Simulation summary

rutile germanium dioxide (P4_2/mnm, tetragonal), substitutional Rh impurity at the Ge site (RhGe), charge 0, spin 1/2, about D2h symmetry, nucleus: Rh with 6 O at 1.93 to 1.95 Å, part of the defect and with the most spin; DD-PBE0 on HSE06 geometries (remark: transition-metal guests' couplings missed their lab check; the orbital term is left out, and may be large); isotropic ¹⁰³Rh hyperfine coupling a 42.3 MHz; axial ¹⁰³Rh hyperfine coupling b (A∥ = a + 2b) 23.5 MHz
zinc oxide (ZnO), substitutional Rh impurity at the Zn site (RhZn), charge +2, spin 1/2, about Cs symmetry, nucleus: Rh with 5 O at 1.89 to 2.05 Å, part of the defect and with the most spin; HSE (remark: transition-metal guests' couplings missed their lab check; the orbital term is left out, and may be large); isotropic ¹⁰³Rh hyperfine coupling a 48.7 MHz; axial ¹⁰³Rh hyperfine coupling b (A∥ = a + 2b) 24.4 MHz
bixbyite In2O3 (Ia-3), Rh on In's site, charge +1, spin 1/2, on the In site with 6 O at a mean 2.18 Å, about Ci symmetry, nucleus: Rh with 6 O at 1.99 to 2.05 Å, part of the defect and with the most spin; DD-PBE0 on HSE06 geometries (remark: transition-metal guests' couplings missed their lab check; the orbital term is left out, and may be large); isotropic ¹⁰³Rh hyperfine coupling a 40.7 MHz; axial ¹⁰³Rh hyperfine coupling b (A∥ = a + 2b) 25.2 MHz